ZnO (P63mc) with Pb on 2.78% of the Zn sites (1.2×10²¹ cm⁻³), periodic array of neutral dopants, at the undoped r2SCAN lattice, site symmetry 3m | r2SCAN (remark: not checked against measurements) | average Pb nearest-neighbor distance: 2.308 Å | minimum nearest-neighbour distance of Pb: 2.274 Å | max. Pb NN distance: 2.411 Å | off-centre displacement of lead: 0.13 Å | mean nearest-neighbour distance at the substitution site in the pristine host: 1.973 Å